According to DFT-r2SCAN, tetragonal KCu4Se3 (P4/mmm, no. 123) has a mean density of states in a window of roughly ±0.2 eV centred on E_F of 0.384 states/eV per atom.
According to DFT-PBE, tetragonal VTaNbC3 (I4mm, no. 107) has a mean density of states in a window of roughly ±0.2 eV centred on E_F of 0.409 states/eV per atom.
At the DFT-PBE level, rhombohedral TiWMoC2 (R3m, no. 160) shows a mean density of states in a window of roughly ±0.2 eV centred on E_F of 0.685 states/eV per atom, an unscreened plasma energy averaged over polarisation directions of 3.692 eV, an ab-plane unscreened plasma frequency of 3.578 eV, a c-axis Drude plasma frequency of 3.910 eV, an orientationally averaged ρλ figure of merit of 10.72 10⁻¹⁶ Ω m² and a basal-plane ρλ of 11.63 10⁻¹⁶ Ω m².
According to DFT-PBEsol, rock-salt titanium(IV) carbide has a mean density of states in a window of roughly ±0.2 eV centred on E_F of 0.150 states/eV per atom and a mean Fermi speed of 5.642 10⁵ m/s.
According to DFT (LDA), rhombohedral GeBi2S2Te2 (R3m, no. 160) has a mean density of states in a window of roughly ±0.2 eV centred on E_F of 0.135 states/eV per atom.
At the DFT-PBEsol level, PtPdTe4 (C2/m) (+0.8% biaxial strain in the (001) plane) shows a mean density of states in a window of roughly ±0.2 eV centred on E_F of 0.456 states/eV per atom, a strain energy E_s of 0.957 meV per atom and a mean in-plane stress (negative in compression) of 0.765 GPa.
At the WC level, rhombohedral CuBiTe2 (R-3m, no. 166) (at 6 gigapascals) shows a mean density of states in a window of roughly ±0.2 eV centred on E_F of 0.332 states/eV per atom and a mean Fermi speed of 7.713 10⁵ m/s.
According to DFT-r2SCAN, trigonal SnNbS4 (P3m1, no. 156) has a mean density of states in a window of roughly ±0.2 eV centred on E_F of 0.373 states/eV per atom.
At the GFN1-xTB (tight binding) level, an ultrathin sheet of NbSe2 (niobium(IV) selenide) (-1% uniaxial strain along the shortest lattice vector) shows a mean density of states in a window of roughly ±0.2 eV centred on E_F of 1.607 states/eV per atom, a strain energy E_s of 0.107 meV per atom and an in-plane uniaxial stress (+ tensile, − compressive) of -0.016 N/m.
According to DFT-r2SCAN, orthorhombic YZnSn (Imma, no. 74) (constrained to the YZnPb lattice) has a mean density of states in a window of roughly ±0.2 eV centred on E_F of 0.650 states/eV per atom.
According to rev-vdW-DF2, rhombohedral TaWMoP3 (R3, no. 146) has a mean density of states in a window of roughly ±0.2 eV centred on E_F of 0.500 states/eV per atom.
At the DFT-PBEsol level, rhombohedral ZrTi3N4 (R-3m, no. 166) (biaxially strained by +0.8% in the (0001) plane) shows a mean density of states in a window of roughly ±0.2 eV centred on E_F of 0.396 states/eV per atom, a strain energy E_s of 1.905 meV per atom and a mean in-plane stress (negative in compression) of 3.999 GPa.
According to DFT (LDA), B2 HfPt has a mean density of states in a window of roughly ±0.2 eV centred on E_F of 0.786 states/eV per atom.
According to MS2, orthorhombic Si4C3Ge (Pmm2, no. 25) (at 2 gigapascals) has a mean density of states in a window of roughly ±0.2 eV centred on E_F of 0.109 states/eV per atom.
According to DFT-PBEsol, GeSn4 (R-3m) (-1.2% uniaxial strain along [010]) has a mean density of states in a window of roughly ±0.2 eV centred on E_F of 0.080 states/eV per atom.
At the DFT-PBEsol level, L12 TiRh3 (constrained to the HfRh3 lattice) shows a mean density of states in a window of roughly ±0.2 eV centred on E_F of 0.971 states/eV per atom and a mean Fermi speed of 3.848 10⁵ m/s.
According to DFT-PBEsol, WIn2B2 (Imm2) has a mean density of states in a window of roughly ±0.2 eV centred on E_F of 0.327 states/eV per atom.
At the DFT (LDA) level, bcc elemental iron (Im-3m, no. 229) shows a mean density of states in a window of roughly ±0.2 eV centred on E_F of 1.026 states/eV per atom, a mean Fermi speed of 3.955 10⁵ m/s, a spin polarisation in the vicinity of the Fermi level of 43.06 % and a highest spin moment of any atom of 2.126 Bohr magnetons. In experiments on it, the ordered moment is 2.2 μB (bcc, for Fe, 0 K, neutron diffraction).
At the DFT-PBEsol level, Be2SbTaAs4 (Pmm2) shows a mean density of states in a window of roughly ±0.2 eV centred on E_F of 0.422 states/eV per atom.
At the rev-vdW-DF2 level, rhombohedral GeBiSbTe4 (R3m, no. 160) (remark: doubtful) shows a mean density of states in a window of roughly ±0.2 eV centred on E_F of 0.171 states/eV per atom.
At the DFT-PBE level, cubic AgCuCoSn (F-43m, no. 216) shows a mean density of states in a window of roughly ±0.2 eV centred on E_F of 0.674 states/eV per atom, a mean Fermi speed of 4.564 10⁵ m/s, a spin polarisation in the vicinity of the Fermi level of -34.30 % and a highest spin moment of any atom of 0.677 Bohr magnetons.
According to AM05, trigonal WCrRu2N4 (P3m1, no. 156) (remark: not the ground state; doubtful: differences from other cells or methods may come from unequal k-meshes, smearings or other settings) has a mean density of states in a window of roughly ±0.2 eV centred on E_F of 0.782 states/eV per atom, a spin polarisation in the vicinity of the Fermi level of 15.76 % and a highest spin moment of any atom of 1.185 Bohr magnetons.
At the DFT-PBEsol level, rhombohedral Mo2N (dimolybdenum nitride) (R-3m, no. 166) shows a mean density of states in a window of roughly ±0.2 eV centred on E_F of 0.564 states/eV per atom and a mean Fermi speed of 4.133 10⁵ m/s.
According to PBE+D3, monoclinic BaSrCd4Si4 (Cm, no. 8) (biaxially strained by +2% in the (001) plane) (remark: doubtful) has a mean density of states in a window of roughly ±0.2 eV centred on E_F of 0.302 states/eV per atom.